## amorphous InGaZnO4 cooled from the melt at 3 K/ps, Zn atom (neighbours O at 1.97, 2.02, 2.04 and 2.06 Å; nearest metal Zn at 2.80 Å; 4.6 Å from the defect) at an O vacancy (charge +1; the missing O was bonded to 1 Ga and 3 Zn; nearest metals Ga at 1.8 Å, Zn at 2.1 Å, Zn at 2.9 Å, Zn at 3.1 Å and Ga at 3.3 Å)
r²SCAN results
remark: not checked against measurements; a learned potential made the glass; it may ionize in a larger cell; the isotropic part lacks core polarization; this form is never the stable one in HSE06
⁶⁷Zn isotropic hyperfine parameter A_iso: 16.0 MHz
zinc-67 principal hyperfine parameter A of smallest magnitude: 15.2 MHz
⁶⁷Zn hyperfine principal value (intermediate in magnitude): 15.6 MHz
principal value of A(⁶⁷Zn) with the largest magnitude: 17.2 MHz

## SiCl2CH2CHCH2* → CH2CHCH2* + SiCl2* on Si-terminated NiSi2(111)
rev-vdW-DF2 results
stretched C-Si bond length in the TS geometry (bond breaking): 2.47 Å
TS imaginary mode frequency with a frozen slab (absolute value): 152 1/cm
q_Bader(ads) at the TS: -0.55 e
zero-point energy correction to the forward activation energy: -0.04 eV